Simulation summary

We ran r2SCAN meta-GGA on SnZrO4 (No. 13) and found that its clamped-ion permittivity ε∞ computed with the r2SCAN functional is 4.38. We ran r2SCAN meta-GGA on kyanite (Al2SiO5) and found that its clamped-ion permittivity ε∞ computed with the r2SCAN functional is 2.92.